Ba₂HoSbO₆ in Fm3̄m
functional: HSE06 hybrid DFT
remark: not the ground state; doubtful: the run may have ended in a false, metastable or unconverged electronic or spin state
max. atomic spin moment ms: 3.881 Bohr magnetons

NiSnF₆ in R3̄, uniaxially strained by -2% along [0001]
functional: DFT-LDA
max. atomic spin moment ms: 1.676 Bohr magnetons
E(ε) − E(0): 0.943 meV per atom
stress along the uniaxial loading direction (positive for tension): -1.227 GPa

Fr₂MoCuI₆ in Fm3̄m, under 1.5 GPa pressure
functional: HSE06 hybrid DFT
remark: not the ground state
max. atomic spin moment ms: 2.571 Bohr magnetons

MgVI4 in R-3m, +2.4% uniaxial strain along [11-20]
functional: rVV10
max. atomic spin moment ms: 2.783 Bohr magnetons
E(ε) − E(0): 2.643 meV per atom
stress along the uniaxial loading direction (positive for tension): 1.038 GPa

MgNiO₂ in Pmmm, uniaxially strained by -4.5% along [001]
functional: DD-RSH-CAM
max. atomic spin moment ms: 1.801 Bohr magnetons

CoSn2I6 in C2/m, on the lattice of CoPb2I6
functional: HSE06 hybrid DFT
max. atomic spin moment ms: 2.679 Bohr magnetons

CsRb₃Ni₂O₄ in Amm2
functional: PBEsol+U
max. atomic spin moment ms: 1.446 Bohr magnetons

Ba₄ZnCuO₆ in C2/m
functional: AM05
max. atomic spin moment ms: 0.431 Bohr magnetons

Sc₃VO₄Br₄ in Fmm2, under 3 GPa pressure
functional: rVV10
max. atomic spin moment ms: 1.575 Bohr magnetons

α-molybdenum trichloride
functional: BEEF-vdW
max. atomic spin moment ms: 1.752 Bohr magnetons

SrVF₆ in R3̄m
functional: r2SCAN meta-GGA
max. atomic spin moment ms: 0.841 Bohr magnetons

LaGdLu₂Co₄Si₄ in Imm2
functional: HSE06 hybrid DFT
remark: doubtful: it relaxed to a cell whose proportions differ from the given one's by over 8%
max. atomic spin moment ms: 7.130 Bohr magnetons
enthalpy of mixing ΔH_mix from the Imma end members LaLuCo₂Si₂ and GdLuCo₂Si₂: 3.956 meV per atom

Cu₂SnGeO₆ in Pmm2
functional: HISS
remark: not the ground state
max. atomic spin moment ms: 0.802 Bohr magnetons

LiFeO₆Cl in P312
functional: TM
max. atomic spin moment ms: 1.599 Bohr magnetons

LiFeF₆ in R3̄
functional: DFT-LDA
max. atomic spin moment ms: 2.274 Bohr magnetons

CoFeO₃ in R3c, lattice parameters set to TiFeO₃ values
functional: rVV10
max. atomic spin moment ms: 3.520 Bohr magnetons

MoInOCl₄ in C2
functional: DFT-LDA
remark: doubtful
max. atomic spin moment ms: 0.000 Bohr magnetons

MnPd2O6 in P-31m
functional: r2SCAN+rVV10+SOC
max. atomic spin moment ms: 2.849 Bohr magnetons
highest atom-resolved orbital moment mL in absolute value: 0.016 Bohr magnetons

HfV₂Se₄ in Imma
functional: mBEEF
max. atomic spin moment ms: 2.532 Bohr magnetons

ZnCrP₂O₇ in P1
functional: HSE06 hybrid DFT
max. atomic spin moment ms: 3.713 Bohr magnetons

rubidium tetrafluoromanganate(II) in I4/mmm
functional: rMS-RPBEl
remark: not the ground state
max. atomic spin moment ms: 4.635 Bohr magnetons

PrNiO3 in R-3c
functional: HSE12s
remark: doubtful: the run may have ended in a false, metastable or unconverged electronic or spin state
max. atomic spin moment ms: 1.522 Bohr magnetons

Na₂Rh in Fm3̄m
functional: GGA-PBEsol
max. atomic spin moment ms: 0.671 Bohr magnetons

NaMgCuF6 in P312
functional: TASK
max. atomic spin moment ms: 1.158 Bohr magnetons